| Compound | Case | Functional | Remark | Result |
|---|---|---|---|---|
| bare (0001) surface of α-Al₂O₃ | I atom (bonded to Al of the surface; one of 2 alike) of reacted SiH2I2 (split into SiH (on O), H (on Al) and 2 × I (on Al)), surface coverage 0.73 nm⁻² | HSE06 ΔSCF on r2SCAN+rVV10 geometries | its lab check passed, but had no case like this; other products may be lower | I 3d5/2 binding energy (referenced to the vacuum level of the adsorbate-free surface, calibrated to one measured line) 623.65 eV |
| bare Ru(0001) slab | I atom (bonded to 3 Ru of the surface) of reacted EtI (split into C2H5 (on Ru) and I (on Ru)), surface coverage 0.99 nm⁻² | r2SCAN ΔSCF on r2SCAN+rVV10 geometries | its lab check passed, but had no case like this; other products may be lower | EB(I 3d5/2) (EF = 0, calibrated to one experimental line) 619.97 eV |